Q: What does HSE12s give for fluorite-type SnO2 (Fm-3m) (remark: doubtful: it includes the strain energy of another functional's geometry)?
A: The energy difference ΔE with respect to the Fd-3m phase is 54.53 meV atom⁻¹.